Computed values

When SrNi4In6 (I-42m) is calculated with DFT (r2SCAN), the plasma frequency is 1.87 eV, the rms Fermi velocity is 2.31 ×10⁵ m/s, the resistivity times mean free path is 34.7 ×10⁻¹⁶ Ω m², the lowest plasma frequency is 1.78 eV, the highest plasma frequency is 1.92 eV and the resistivity times mean free path along best axis is 33.6 ×10⁻¹⁶ Ω m².